formula & symmetry & system & theory & remark & isotropic ²⁷Al hyperfine coupling a [MHz] & axial ²⁷Al hyperfine coupling b (A∥ = a + 2b) [MHz] \\
\hline
wurtzite AlN & P63mc & P on Al's site, charge +1, spin 1/2, about Cs symmetry, nucleus: Al with 4 N at 1.87 to 1.98 Å, 2.86 Å from the atom with the most spin, mean of 2 alike & r2SCAN on HSE06 geometries & this charge is never the stable one; the isotropic part lacks core polarization & -9.74 & 2.61 \\
theta-aluminum oxide & - & oxygen–aluminum divacancy (VO–VAl), charge -2, spin 1/2, on the Al site with 4 O at a mean 1.77 Å and the O site with 3 Al at a mean 1.83 Å, about Cs symmetry, nucleus: Al with 6 O at 1.84 to 1.96 Å, part of the defect, 4.75 Å from the atom with the most spin & DD-PBE0 on HSE06 geometries & the isotropic part lacks core polarization & -0.42 & 0.29 \\